According to HSE06 hybrid DFT, the Ga–La complex (Ga_Hf–La_Hf) in HZO (space group Pc) (polar orthorhombic phase, Hf and Zr in alternate (001) planes, charge -1, spin 1/2, about C1 symmetry, nucleus: Zr with 7 O at 2.05 to 2.32 Å, 2.15 Å from the atom with the most spin) (remark: this charge is never the stable one) has a C_Q(⁹¹Zr) of 26.6 MHz, an asymmetry parameter of the electric-field-gradient (EFG) tensor of 0.67, a site spin magnetisation (Voronoi-cell integration) of 0.006 electrons, a PAW-sphere s spin population of the atom of 0.001 electrons, a N_p↑ − N_p↓ in the atom's PAW sphere of 0.002 electrons and a d-orbital spin population in the atom's PAW sphere of 0.001 electrons. According to HSE06 hybrid DFT, Ta on Zr's site next to interstitial H in monoclinic ZrO2 (space group P21/c) (charge -1, spin 1/2, about C1 symmetry, nucleus: Zr with 7 O at 2.07 to 2.26 Å, 3.53 Å from the atom with the most spin) (remark: not checked against measurements) has a C_Q(⁹¹Zr) of -18.8 MHz and an asymmetry parameter of the electric-field-gradient (EFG) tensor of 0.26.